With PBEsol, we obtain for ZrSi2GeO8 (P2/m) a mh* (harmonic average over directions) of 1.544 mₑ, a Voigt–Reuss–Hill shear modulus of 145.4 GPa, a Hill-averaged Young's modulus of 366.4 GPa, a maximum phonon frequency at Γ (simulation cell) of 890.2 1/cm and an alloy formation enthalpy from the P2/m parent compounds ZrGe3O8 and ZrSi3O8 of 9.187 meV per atom. With r2SCAN, we obtain for rhombohedral AlGaIn3P5(11-20) (No. 160) (4.0 Å film) a ⟨dNN⟩ of 2.370 Å, a film thickness measured between the outermost atomic centers of 2.665 Å and a shortest nearest-neighbor distance of 2.282 Å. With PET-MAD-S 1.6+D3(BJ) (machine-learned potential), we obtain for Bi2Sb2Se3S3 (Pm) a bulk elastic modulus of 37 GPa. Calculations on a neutral Ge vacancy in diamond-cubic Ge (Fd-3m) (32-atom cell, from the pure elements) with PBEsol yield a formation enthalpy of 2.50 eV. In experiments on Ge (Fd-3m), the vacancy formation energy is 2 eV (from quenched-in acceptor attributed to vacancy, quenching). With MACE-MPA-0 (machine-learned potential), we obtain for monoclinic Al5P3Sb2 (No. 5) an enthalpy of formation of -0.41 eV/atom. With WC, we obtain for tetragonal SeTe (No. 123) a mean density of states in a window of roughly ±0.4 eV centred on EF of 0.584 states/eV per atom. With PBEsol, we obtain for hexagonal LuMg6Sc (No. 187) an a of 6.469 Å and a c-axis length of 5.095 Å. Calculations on cubic InN (No. 216) with HSE06 yield a calculated width of the largest electronic gap close to EF of 0.488 eV and a calculated gap between the highest occupied and lowest unoccupied levels of 0.488 eV. Measurements on InN (F-43m) find a band gap of 0.61 eV (zincblende, direct). Calculations on rhombohedral AlGaZn(0001) (No. 166) (13.8 Å film) with PBEsol yield a ⟨dNN⟩ of 2.552 Å, a film thickness measured between the outermost atomic centers of 11.67 Å and a shortest nearest-neighbor distance of 2.501 Å. Calculations on monoclinic IrO8Ru2W (No. 10) with rSCAN (remark: doubtful: it includes the strain energy of another functional's geometry) yield an enthalpy of formation of -1.38 eV/atom. Calculations on a neutral tellurium-site vacancy (site 2 of 4) in trigonal Bi4GeTe7 (No. 164) (36-atom cell) with rVV10 yield an average outward breathing displacement of the defect's nearest neighbours of -0.141 Å and a maximum displacement of a host atom from its unrelaxed position of 0.141 Å. With PBE+D3(BJ), we obtain for a sheet of HfTiS2Se2 (Pm) (1 layer) an enthalpy of formation of -1.27 eV/atom. Calculations on rhombohedral Ni4Pd(10-11) (No. 166) (4.4 Å film) with MACE-MPA-0 (machine-learned potential) yield an E_surf of 1.98 J/m2. With WC, we obtain for tetragonal CNTiZr (No. 123) a calculated energy band gap of 0.00 eV. Calculations on orthorhombic NiPtSi2 (No. 26) with PBE yield an enthalpy of formation of -0.59 eV/atom. Calculations on a neutral scandium-site vacancy (site 3 of 3) in monoclinic InN7Sc6 (No. 12) (42-atom cell, from the pure elements) with PW91 (remark: doubtful: it includes the strain energy of another functional's geometry) yield a formation enthalpy of 9.06 eV. Calculations on the (110) surface of B2 CoAl (Pm-3m) (6.0 Å film) with revPBE (remark: doubtful: it includes the strain energy of another functional's geometry) yield an E_surf of 2.02 J/m2. With rev-vdW-DF2, we obtain for an atomically thin sheet of monoclinic Cl3Cr (1 layer) a mh* (harmonic average over directions) of 3.186 mₑ and a maximum spin magnetic moment on a single atom of 2.843 Bohr magnetons. With PBE, we obtain for HgMnO3 (Pm-3m) a Poisson's ratio νH in the Hill approximation of 0.354, a longitudinal wave speed cL in a polycrystal of 5.251 km/s, a vt (polycrystal) of 2.496 km/s and a Debye temperature from elastic wave velocities of 376.0 K. With MS2, we obtain for arsenic replacing phosphorus (next to 3 Ru and 6 Zr) in h-PRuZr (No. 189) (11.1% As) a mean density of states in a window of roughly ±0.4 eV centred on EF of 0.488 states/eV per atom. Calculations on monoclinic Cu5Ni(1 1 0) (No. 12) (9.8 Å film) with PBE yield a ⟨dNN⟩ of 2.496 Å, a film thickness measured between the outermost atomic centers of 8.550 Å and a shortest nearest-neighbor distance of 2.478 Å. Calculations on cubic B6Ca(1 1 0) (No. 221) (14.7 Å film) with PBE yield an E_surf of 2.95 J/m2. Calculations on B substituting for C (next to 6 Nb) in Ta3Nb2C5 (R-3m) (20% B) with SCAN yield a mean density of states in a window of roughly ±0.4 eV centred on EF of 0.308 states/eV per atom. Calculations on an atomically thin sheet of S3Sb2Sc2SeTe2 with PET-MAD-S 1.6 (machine-learned potential) yield a mixing energy relative to isostructural ScSbSe2Te and ScSbS2Te sheets of -20.19 meV per atom.